DFT results

Task: estimate the HSE06@PBE result for Bi₂O₂Se (bismuth oxyselenide) [No. 139] (+1.5% strain applied along the [001] axis).
Answer: calculated energy gap 1.24 eV

Q: What does DFT-LDA give for TaNbO₅ [No. 25] (+3.6% shear deformation between [100] and [010])?
A: The calculated energy gap is 1.93 eV.

Q: What does vdW-DF give for ZnNi₃O₄ [No. 166] (ε_biax = -1% in the (0001) plane)?
A: The calculated energy gap is 1.05 eV.

Task: estimate the DFT (PBE) result for HfNb₃S₈ [No. 121].
Answer: calculated energy gap 0.00 eV

Q: What does GW (G0W0@PBE) give for BaSrTi₂O₆ (BST50) [No. 6] (under 2 GPa)?
A: The calculated energy gap is 3.69 eV.
In experiments on Ba0.5Sr0.5TiO3 (alloy, Pm-3m), the optical gap is 3.96 eV (film).

Task: estimate the HSE06 hybrid DFT result for rutile tin dioxide (+1.5% strain applied along the [100] axis).
Answer: calculated energy gap 2.81 eV
As measured, unstrained SnO2 (rutile, P42/mnm) has a band gap of 3.5 eV.

Q: What does DFT (PBEsol) give for Ga7AlP8 [P3m1] (-1% biaxial strain in the (0001) plane)?
A: The calculated energy gap is 1.24 eV.

Task: estimate the HSE06 hybrid DFT result for SnSiO₄ [No. 65] (ε_biax = -1.5% in the (001) plane).
Answer: calculated energy gap 4.29 eV

Q: What does r2SCAN meta-GGA give for CuGaAsBr [No. 24]?
A: The calculated energy gap is 0.35 eV.

Q: What does rev-vdW-DF2 give for BiFeO₃ (bismuth ferrite) [No. 99] (ε_biax = +1.6% in the (001) plane)?
A: The calculated energy gap is 0.53 eV.

Task: estimate the r2SCAN0 result for ScInGa₂O₆ [No. 156] (ε_biax = +0.5% in the (0001) plane).
Answer: calculated energy gap 4.70 eV

Task: estimate the DFT (PBE) result for Na2NbNO6 [R32] (at 5 GPa).
Answer: calculated energy gap 1.43 eV